Calculated properties

Formula & Symmetry & Case & Theory & Remark & Result \\
\hline
USbS & P4/nmm & Ti substituting for U, 1 in 8 & LDA & - & substitution energy 1.04 eV \\
WReSe4 & Pmmn & sheet, 1 layer & rVV10 & - & formation energy -0.16 eV/atom \\
HgTeSe$_2$ & C2/m & freestanding sheet, N = 5 layers & LDA & - & electron affinity 4.72 eV \\
AlGa$_3$P$_2$As$_2$ & Pm & carbon incorporated on the phosphorus sublattice ($\mathrm{C_{P}}$) (next to 4 Ga), sublattice concentration 1/8 & PBEsol & - & theoretical widest gap near the Fermi level 1.146 eV; theoretical gap between filled and empty levels 0.000 eV \\
Y4CuSeS2 & P2/m & Ta substituting for Y (next to 2 Cu, 3 S and 1 Se), 1 in 16 & BEEF-vdW & - & density of states within about 0.4 eV of the Fermi level 0.514 states/eV per atom \\
Pd$_2$Ca$_6$Ge & P31m & silver incorporated on the palladium sublattice ($\mathrm{Ag_{Pd}}$), sublattice concentration 1/6 & PBEsol & - & density of states within about 0.4 eV of the Fermi level 0.612 states/eV per atom \\
ZnPtSr & P6$_3$/mmc & magnesium incorporated on the zinc sublattice ($\mathrm{Mg_{Zn}}$), sublattice concentration 1/8 & r2SCAN & doubtful & density of states within about 0.4 eV of the Fermi level 0.339 states/eV per atom \\
Zr2VAl3 & R-3m & neutral Al-on-Zr antisite, 24-atom cell & HSEsol & - & density of states within about 0.4 eV of the Fermi level 0.532 states/eV per atom \\